Calculated properties

With HSE06 on r²SCAN geometries, we obtain for an O atom (bonded to 1 In, 1 Ga and 1 Zn; 1.78 Å from the defect) at interstitial H (charge +1; as a hydroxyl; nearest metals Zn at 2.3 Å, Ga at 2.4 Å, Zn at 2.8 Å, In at 3.0 Å and Ga at 3.1 Å) in InGaZnO4 in the amorphous phase (remark: such values missed their lab check; a learned potential made the glass; the structure isn't a minimum in HSE06; includes a lasting rearrangement of the glass) a quadrupole coupling C_Q of ¹⁷O of 3.11 MHz.